Calculated properties

compound	space group	case	theory	remark	result
Hf<sub>4</sub>Ta<sub>3</sub>	Imm2	at 12 GPa	LDA	-	a 2.787 angstrom; cell length b 4.592 angstrom; lattice parameter c 19.54 angstrom; theoretical density 16.69 g/cm3; average nearest-neighbor distance ⟨d<sub>NN</sub>⟩ 2.747 angstrom; smallest first-neighbour distance of hafnium 2.731 angstrom
zinc indate	I4/mmm	-	GGA-PBEsol	-	calculated band gap 0.00 eV
MgCd<sub>3</sub>Zn<sub>2</sub>S<sub>6</sub>	P3m1	uniaxial strain ε = -0.75% along [1-100]	GGA-PBE	-	average Poisson strain 0.230 %
AgPNCl	R3m	-	GGA-PBE	-	DOS within ~0.2 eV of E<sub>F</sub> 0.349 states/eV per atom; mean carrier speed at the Fermi energy 3.881 10⁵ m/s
GaBAsSb	R3m	-	PET-MAD-S 1.6 (machine-learned potential)	doubtful: it relaxed to a cell whose proportions differ from the given one's by over 8%; without LO-TO splitting	maximum zone-center phonon frequency (no LO-TO splitting) 656 cm^-1
TiTaAl<sub>6</sub>	Cmmm	-3% (010) biaxial strain	rev-vdW-DF2	-	DOS within ~0.2 eV of E<sub>F</sub> 0.254 states/eV per atom
ordered AlSe<sub>0.75</sub>S<sub>0.25</sub>	P3m1	+0.8% (0001) biaxial strain	PBEsol+D3(BJ)	-	average volume per atom 23.2 A^3/atom
CaSc2SnO6	R-3	-	HSE	-	calculated band gap 5.45 eV
HgSnS<sub>2</sub>	P-6m2	same cell size and shape as CdSnS<sub>2</sub>	rev-vdW-DF2	-	DOS within ~0.2 eV of E<sub>F</sub> 0.201 states/eV per atom
LaYO3	P-3m1	+1.6% biaxial strain in the (0001) plane	PET-OMAD-S (machine-learned potential)	-	average volume per atom 14.9 A^3/atom
GeSi<sub>2</sub>	Cm	uniaxial strain ε = +0.8% along [010]	GFN1-xTB (tight binding)	-	calculated band gap 0.26 eV
lutetium(III) selenide	R-3c	-	r²SCAN	-	average volume per atom 27.1 A^3/atom
Ba<sub>2</sub>TiVS<sub>6</sub>	P-3m1	(11-20) in-plane biaxial strain of +1.5%, no out-of-plane cell relaxation	LDA	doubtful	DOS within ~0.2 eV of E<sub>F</sub> 0.343 states/eV per atom
Sr2BiTaO6	Pmm2	-	r²SCAN	-	average volume per atom 16.8 A^3/atom
Li2MgSb	P4/mmm	-	GGA-PBE	-	min. optical phonon freq. at Γ (imag. as negative) 130.4 cm^-1
PbZn<sub>2</sub>SeTe<sub>2</sub>	Imm2	-	GGA-PBEsol	doubtful	harmonic average of the effective mass of holes over crystal directions 0.487 m0